Sr2RhCu3Sn4 in #115
functional: r²SCAN
absorption of a small sphere in water (400 to 700 nm): 26 μm²/μm³
absorption of a small sphere in water (700 to 1350 nm): 4.7 μm²/μm³

SrRhSb in #62
functional: r²SCAN
nearest neighbours (Rh–Sb): 2.72 Å
nearest neighbours (Sr–Rh): 3.18 Å

Ba2MnIr3O12 in #166
functional: r²SCAN
log moment slope with log volume: 0.42
hydrostatic bulk modulus: 118 GPa

LaIr2Sn4 in #62
functional: r²SCAN
resistivity times mean free path along worst axis: 129 ×10⁻¹⁶ Ω m²